We ran HSE06 on Ga on As's site in zinc-blende GaAs (space group F-43m) (charge -1, spin 1/2, about C3v symmetry, nucleus: As with 4 Ga at 2.44 to 2.48 Å, 3.95 Å from the atom with the most spin, mean of 3 alike) and found that its eQV_zz/h at the ⁷⁵As nucleus is -16.6 MHz, its η_EFG is 0.36, its spin-up minus spin-down electron count in the atom's Voronoi cell is 0.035 electrons, its l = 0 projected spin population in the atom's PAW sphere is 0.002 electrons and its p-projected spin magnetization within the atom's PAW sphere is 0.019 electrons.